Simulation summary

formula  symmetry  case  method  average volume per atom [Å3/atom]
BaMg2Si2Sr  P4mm  -1.2% [100] uniaxial strain  DFT (LDA)  26